Task: estimate the r2SCAN+rVV10 result for C13H19F2NO5 [P-1].
Answer: hole mass (at 3° from the normal to the ab plane) 13 m_e

Q: What does r2SCAN+U+rVV10 give for MnN2H6Cl2 [C2/m]?
A: The hole mass (at 4° from c) is 2.5 m_e and the hole mass (at 4° from the normal to the bc plane) is 2.8 m_e.

Q: What does r2SCAN+U give for Fe3P6O20 [C2221]?
A: The hole mass (along a) is 2.7 m_e and the hole mass (along b) is 4.0 m_e.

Task: estimate the r2SCAN+rVV10 result for SnCdCa2Cl8 [P2/m].
Answer: hole mass (at 4° from [101]) 0.72 m_e, hole mass (along b) 1.3 m_e and hole mass (at 6° from [10−1]) 7.7 m_e